PBEsol run on tetragonal intermetallic HfPd6Zn (P4/mmm, no. 123), under biaxial strain of +1.5% in the (001) plane finished: lowest ω_opt(Γ) (< 0 if imaginary) = 105.4 cm-1
GAM run on Pt3Cd (Pm-3m) finished: lowest ω_opt(Γ) (< 0 if imaginary) = 122.1 cm-1
PBEsol run on TaNi2As2 (P-3m1) finished: lowest ω_opt(Γ) (< 0 if imaginary) = 92.14 cm-1
Stillinger-Weber (force field) run on monoclinic HgZn5S4Te2 (Cm, no. 8) finished: lowest ω_opt(Γ) (< 0 if imaginary) = 61.53 cm-1
MACE-MPA-0 (machine-learned potential) run on cubic intermetallic Pd7Ag (Fm-3m, no. 225) finished: lowest ω_opt(Γ) (< 0 if imaginary) = 89.45 cm-1
PBEsol run on PTeS (C2/m) finished: lowest ω_opt(Γ) (< 0 if imaginary) = -70.23 cm-1
r2SCAN run on Cs2HfBr5I (I4mm), +1% uniaxial strain along [110] finished: lowest ω_opt(Γ) (< 0 if imaginary) = 22.28 cm-1, direction-averaged optical dielectric constant = 3.215, polarization-averaged long-wavelength refractive index = 1.793
vdW-DF run on rhombohedral tungsten vanadium sulfide WV2S6 (R-3, no. 148) finished: lowest ω_opt(Γ) (< 0 if imaginary) = -57.01 cm-1
SevenNet-0 (machine-learned potential) run on magnetite (Fe3O4) (Fd-3m), +3% uniaxial strain along [001] finished: lowest ω_opt(Γ) (< 0 if imaginary) = -443.4 cm-1
r2SCAN run on cubic ordered Ge2.5Si0.5N4 (F-43m, no. 216), under biaxial strain of -0.75% in the (111) plane finished: lowest ω_opt(Γ) (< 0 if imaginary) = 151.9 cm-1, direction-averaged lattice contribution to the thermal conductivity at 300 K = 53.84 W/(m·K), κph(300 K) perpendicular to the c axis = 53.68 W/(m·K), c-axis lattice thermal conductivity at 300 K = 54.17 W/(m·K), mean κ_lat of the monoisotopic crystal at T = 300 K = 57.08 W/(m·K)
r2SCAN run on Ti2Ga (Cmcm) finished: lowest ω_opt(Γ) (< 0 if imaginary) = 90.42 cm-1
HSE06 run on monoclinic calcium gold phosphide CaAu2P (Cm, no. 8) finished: lowest ω_opt(Γ) (< 0 if imaginary) = 49.66 cm-1